Simulation summary

SrPbP₂Se₆ (P2₁, no. 4) was studied in r2SCAN+rVV10, where its average volume per atom equals 26.4 Å3/atom.